compound  case  theory  remark  surface reaction energy ΔE, each adsorbate in its own cell [eV]
reaction Al(C2H5)2(dmap)* → Al(C2H5)2* + dmap* on Al/Cu-terminated η2-CuAl(001) (axes b < c < a)  dmap: 1-dimethylamino-2-propoxide  r2SCAN+rVV10//rev-vdW-DF2  this method puts whole depositions too far uphill  0.53
reaction ZrI₄* + AlI₃* → AlI₄* + ZrI₃* on Al-terminated D023-ZrAl₃(110)  -  RPBE//rev-vdW-DF2  this method puts whole depositions too far uphill  1.00